First-principles data

Formula  System  Functional  Remark  d(O–C) [Å]  Height along the surface normal, measured from the adsorbate-free slab's topmost heavy atom [Å]
clean Ru(0001)  O atom (in C9H9O3Ru; bonded to C; one of 3 alike) of the adsorbed product of the step Ru(dmbd)(CO)3 → C9H9O3Ru* + H* (Ru(dmbd)(CO)3 dissociates at a C-H bond of one of the diene's methyls; dmbd = 2,3-dimethylbutadiene), adsorbate coverage of 0.99 per nm²  r2SCAN+rVV10  the product may have lower forms  1.14  6.2
clean Rh(111)  O atom (in CO; bonded to C) of reacted Co(CO)3(NO) (split into C2CoNO3 (on Rh) and CO (on Rh)), adsorbate coverage of 1.01 per nm²  r2SCAN+rVV10  other products may be lower  1.18  2.6